[r2SCAN on HSE06 geometries] MgO [Fm-3m], vanadium (V, which isn't a vacancy) on Mg's site, charge +1, spin 1, about D4h symmetry, nucleus: O with 1 V at 2.02 Å and 5 Mg at 2.13 to 2.21 Å, 2.02 Å from the atom with the most spin, mean of 4 alike: ∫(ρ↑ − ρ↓) dV over the atom's Voronoi cell = 0.015 electrons
[hybrid DFT (HSE06)] diamond cubic Si, In–Pt complex (In_Si–Pt_Si), charge 0, spin 1/2, about Cs symmetry, nucleus: Si with 4 Si at 2.35 to 2.36 Å, 3.76 Å from the atom with the most spin, mean of 2 alike: ∫(ρ↑ − ρ↓) dV over the atom's Voronoi cell = 0.027 electrons, Ns↑ − Ns↓ in the atom's PAW sphere = 0.002 electrons, site-projected net spin of p character (PAW sphere) = 0.011 electrons, Nd↑ − Nd↓ in the atom's PAW sphere = 0.001 electrons
[hybrid DFT (HSE06)] 4H-SiC [P63mc], P on Si's site next to interstitial F, 4H polytype, charge +1, spin 1/2, on the quasi-cubic site of Si, about C1 symmetry, nucleus: F with 1 Si at 1.64 Å, part of the defect, 2.02 Å from the atom with the most spin (remark: this charge is never the stable one): ∫(ρ↑ − ρ↓) dV over the atom's Voronoi cell = 0.087 electrons, Ns↑ − Ns↓ in the atom's PAW sphere = 0.007 electrons, site-projected net spin of p character (PAW sphere) = 0.063 electrons
[PBEsol on HSE06 geometries] low quartz (O2Si), Hg atom occupying a Si lattice site (Hg_Si), charge +1, spin 3/2, about C1 symmetry, nucleus: Si with 4 O at 1.60 to 1.67 Å, 1.67 Å from the atom with the most spin (remark: a lower, rearranged state exists; the ground state is unsure): ∫(ρ↑ − ρ↓) dV over the atom's Voronoi cell = -0.002 electrons
[hybrid DFT (HSE06)] baddeleyite-type HfO2, S–S complex (S_O–S_O), charge -1, spin 1/2, on the O site with 3 Hf at a mean 2.08 Å and the O site with 3 Hf at a mean 2.08 Å, about C1 symmetry, nucleus: Hf with 7 O at 2.04 to 2.28 Å, 3.35 Å from the atom with the most spin: ∫(ρ↑ − ρ↓) dV over the atom's Voronoi cell = 0.058 electrons, site-projected net spin of p character (PAW sphere) = 0.001 electrons, Nd↑ − Nd↓ in the atom's PAW sphere = 0.045 electrons
[DD-PBE0 on HSE06 geometries] m-O2Zr, vanadium atom occupying a Zr lattice site, charge -1, spin 1, about C1 symmetry, nucleus: Zr with 7 O at 2.08 to 2.27 Å, 3.42 Å from the atom with the most spin: ∫(ρ↑ − ρ↓) dV over the atom's Voronoi cell = 0.002 electrons
[r2SCAN on HSE06 geometries] 3C-GaP, Ga-on-P antisite defect (Ga_P), charge -1, spin 1/2, about Cs symmetry, nucleus: Ga with 1 Ga at 2.36 Å and 3 P at 2.36 to 2.40 Å, 2.36 Å from the atom with the most spin, mean of 2 alike: ∫(ρ↑ − ρ↓) dV over the atom's Voronoi cell = 0.032 electrons
[r2SCAN on HSE06 geometries] h-BN, N–H complex (N_B–H_i), at the measured lattice, charge -2, spin 1/2, about C1 symmetry, nucleus: N with 3 B at 1.43 to 1.47 Å, 3.06 Å from the atom with the most spin: ∫(ρ↑ − ρ↓) dV over the atom's Voronoi cell = 0.012 electrons
[r2SCAN on HSE06 geometries] corundum (Al2O3), Bi on Al's site, charge +1, spin 1/2, about C3 symmetry, nucleus: Bi with 6 O at 2.08 to 2.22 Å, part of the defect and with the most spin: ∫(ρ↑ − ρ↓) dV over the atom's Voronoi cell = 0.238 electrons
[hybrid DFT (HSE06)] zincblende InP, Fe atom occupying an In lattice site (Fe_In), charge -1, spin 2, about D2d symmetry, nucleus: In with 4 P at 2.54 to 2.57 Å, 4.13 Å from the atom with the most spin, mean of 8 alike: ∫(ρ↑ − ρ↓) dV over the atom's Voronoi cell = 0.007 electrons, Ns↑ − Ns↓ in the atom's PAW sphere = 0.002 electrons, site-projected net spin of p character (PAW sphere) = 0.004 electrons, Nd↑ − Nd↓ in the atom's PAW sphere = 0.002 electrons
[r2SCAN on HSE06 geometries] wurtzite AlN [P6_3mc], Si–Ti complex (Si_Al–Ti_Al), charge +1, spin 1/2, about C1 symmetry, nucleus: Ti with 4 N at 1.95 to 2.06 Å, part of the defect and with the most spin: ∫(ρ↑ − ρ↓) dV over the atom's Voronoi cell = 0.850 electrons
[r2SCAN on HSE06 geometries] cubic C [Fd-3m], S–Si complex (S_C–Si_C), charge -1, spin 1/2, about Cs symmetry, nucleus: C with 4 C at 1.50 to 1.57 Å, 1.5 Å from the atom with the most spin: ∫(ρ↑ − ρ↓) dV over the atom's Voronoi cell = 0.005 electrons
[hybrid DFT (HSE06)] wurtzite GaN, Ru atom occupying a Ga lattice site (Ru_Ga), charge 0, spin 1/2, about Cs symmetry, nucleus: Ru with 4 N at 2.00 to 2.04 Å, part of the defect and with the most spin: ∫(ρ↑ − ρ↓) dV over the atom's Voronoi cell = 0.702 electrons, Ns↑ − Ns↓ in the atom's PAW sphere = 0.002 electrons, site-projected net spin of p character (PAW sphere) = 0.024 electrons, Nd↑ − Nd↓ in the atom's PAW sphere = 0.605 electrons
[r2SCAN on HSE06 geometries] beta-Ga2O3 [C2/m], Fe–Li complex (Fe_Ga–Li_Ga), charge +1, spin 3, on the Ga site with 4 O at a mean 1.84 Å and the Ga site with 6 O at a mean 2.00 Å, about C1 symmetry, nucleus: Ga with 4 O at 1.82 to 1.90 Å, 5.42 Å from the atom with the most spin: ∫(ρ↑ − ρ↓) dV over the atom's Voronoi cell = -0.007 electrons
[hybrid DFT (HSE06)] ordered Hf0.5Zr0.5O2 [Pc], Ti–Y complex (Ti_Hf–Y_Hf), polar orthorhombic phase, Hf and Zr in alternate (001) planes, charge 0, spin 1/2, about C1 symmetry, nucleus: Hf with 7 O at 2.09 to 2.21 Å, 2.13 Å from the atom with the most spin (remark: a lower, rearranged state exists): ∫(ρ↑ − ρ↓) dV over the atom's Voronoi cell = -0.008 electrons, site-projected net spin of p character (PAW sphere) = -0.001 electrons, Nd↑ − Nd↓ in the atom's PAW sphere = -0.007 electrons
[hybrid DFT (HSE06)] hafnon (HfO4Si), Ti–vacancy complex (Ti_Hf–V_Hf), charge -1, spin 1/2, about C1 symmetry, nucleus: Hf with 8 O at 1.97 to 2.36 Å, 2.36 Å from the atom with the most spin (remark: this charge is never the stable one): ∫(ρ↑ − ρ↓) dV over the atom's Voronoi cell = -0.008 electrons, Nd↑ − Nd↓ in the atom's PAW sphere = -0.007 electrons
[PBEsol on HSE06 geometries] zinc-blende GaAs [F-43m], Be on Ga's site next to a vacancy of As, charge +1, spin 1/2, about Cs symmetry, nucleus: Ga with 3 As at 2.45 to 2.46 Å, with the most spin (remark: this charge is never the stable one): ∫(ρ↑ − ρ↓) dV over the atom's Voronoi cell = 0.337 electrons
[DD-PBE0 on HSE06 geometries] cassiterite (O2Sn), Hg atom occupying a Sn lattice site (Hg_Sn), charge 0, spin 1, about D2h symmetry, nucleus: Sn with 6 O at 2.05 to 2.07 Å, 3.75 Å from the atom with the most spin, mean of 4 alike: ∫(ρ↑ − ρ↓) dV over the atom's Voronoi cell = 0.000 electrons
[hybrid DFT (HSE06)] orthorhombic N2OSi2 [Cmc2_1], Co atom occupying a Si lattice site (Co_Si), charge -1, spin 2, about C1 symmetry, nucleus: Si with 1 O at 1.63 Å and 3 N at 1.68 to 1.73 Å, 3.01 Å from the atom with the most spin: ∫(ρ↑ − ρ↓) dV over the atom's Voronoi cell = 0.010 electrons, Ns↑ − Ns↓ in the atom's PAW sphere = -0.001 electrons, site-projected net spin of p character (PAW sphere) = 0.001 electrons, Nd↑ − Nd↓ in the atom's PAW sphere = 0.005 electrons
[PBEsol on HSE06 geometries] hexagonal La2O3 [P-3m1], Al on La's site next to a vacancy of O, charge -2, spin 1, on the O site with 4 La at a mean 2.39 Å, about C1 symmetry, nucleus: La with 6 O at 2.38 to 2.84 Å, with the most spin (remark: the ground state is unsure; probably depends on the cell's size): ∫(ρ↑ − ρ↓) dV over the atom's Voronoi cell = 0.167 electrons